DFT results

PET-OMat-S (machine-learned potential) gives Hg₃Zn₂SeTe₄ [Immm, orthorhombic] a min. optical phonon freq. at Γ (imag. as negative) of -93.20 1/cm.
r²SCAN+rVV10 predicts that HfCs₂ClBr₅ [I4mm, tetragonal] has a V/N of 34.1 Å^3/atom.
r2SCAN predicts that CrMo₂W₂N₅ [P3m1, trigonal] (+1.5% uniaxial strain along [0001]) has a lattice constant a of 2.832 Å, a unit-cell parameter c of 14.24 Å, a D_calc of 11.45 g/cm^3, a mean distance to the closest neighbouring atom of 2.144 Å, a smallest first-neighbour distance of nitrogen of 2.070 Å and a longest N–neighbour distance in the first coordination sphere of 2.250 Å.
PET-OMat-S (machine-learned potential) gives Sc₅GaInSb₇ [R3m, rhombohedral] (remark: without LO-TO splitting) a top zone-centre optical mode of 235 1/cm.
PBEsol predicts that Pt4CuAl5 [P4/mmm] has an optical constant k at λ = 193 nm of 1.847.
PET-OMat-S (machine-learned potential) gives CsSiS₃ [P-1, triclinic] a B_0 of 21 GPa.
HSE06 predicts that CuAg5As2S8 [C2] (at 1 GPa) has a calculated E_gap of 1.65 eV.
PBEsol predicts that LiScRhPt [F-43m] (on the lattice of MgScRhPt) has an elastic tensor component C44 of 48.89 GPa, a ν (Hill average) of 0.333, a v_L (polycrystal) of 3.918 km/s, a shear sound speed (polycrystalline) of 1.959 km/s and a θ_D from elastic constants of 261.0 K.
HSE06 predicts that SrAsH [R3m, rhombohedral] (-1.5% biaxial strain in the (0001) plane) has an effective mass of electrons of 0.36 m_0.
r2SCAN predicts that lacunar spinel GaNb₄S₈ (at 4 GPa) has a N(E) within ~0.4 eV of E_F of 0.473 states/eV per atom.
PET-OMat-S (machine-learned potential) predicts that Ir₂Pd₃RuSi₃ [Amm2, orthorhombic] (on the lattice of RuPd3Ni2Si3) has a Hill shear modulus of 80.69 GPa, a VRH Young's modulus of 222.7 GPa, a ν (Hill average) of 0.380, a v_L (polycrystal) of 5.803 km/s, a shear sound speed (polycrystalline) of 2.552 km/s and a θ_D from elastic constants of 362.6 K.
PBEsol gives Co2Cu3Pt3 [Pm] (on the lattice of Co2Cu3Ni3) a N(E) within ~0.2 eV of E_F of 0.881 states/eV per atom, a spin polarization ratio near the Fermi energy of -44.92 % and a largest local magnetic moment (spin contribution) of 1.505 μB.